Calculated properties

[SOGGA] Ca4Pd4MgZn (C2/m, no. 12): calculated bandgap energy = 0.00 eV